Calculated properties

* insizwaite (PtBi$_2$), (001) surface, 3.4 Å thick layer: GGA-PBE surface energy 0.57 J/m²
* FeCo$_4$(110) surface [No. 139], 3.5 Å thick layer: MACE-MPA-0 (machine-learned potential) surface energy 2.38 J/m²
* fluorite-type CoSi$_2$(111) surface [No. 225], 9.2 Å thick layer: revPBE (remark: doubtful: it includes the strain energy of another functional's geometry) surface energy 1.46 J/m²
* VMnB$_8$(110) surface [No. 10], 9.8 Å thick layer: GGA-PBE (remark: doubtful) surface energy 2.07 J/m²
* HfTi$_2$Si$_3$C$_6$(010) surface [No. 8], 14.5 Å thick layer: PET-OMAD-S (machine-learned potential) surface energy 1.79 J/m²
* wurtzite InN [P63mc], (10-10) surface, 12.3 Å film: SevenNet-0 (machine-learned potential) surface energy 1.11 J/m²
* ZnGeN2 [R3m], (11-20) surface, 4.8 Å film: LDA+U (remark: doubtful: it includes the strain energy of another functional's geometry) surface energy 1.77 J/m²
* BaPb(010) surface [No. 63], 19.4 Å thick layer: GGA-PBE surface energy 0.23 J/m²
* Fe$_3$CoB$_2$(110) surface [No. 42], 7.0 Å thick layer: LDA surface energy 3.43 J/m²
* KScO$_2$(11$\bar{2}$0) surface [No. 166], 8.0 Å thick layer: SevenNet-l3i5 (machine-learned potential) surface energy 0.91 J/m²
* NbP [I41md], (110) surface, 5.8 Å film: LDA surface energy 2.63 J/m²
* ScTaFe(110) surface [No. 69], 9.0 Å thick layer: MACE-MPA-0 (machine-learned potential) surface energy 1.82 J/m²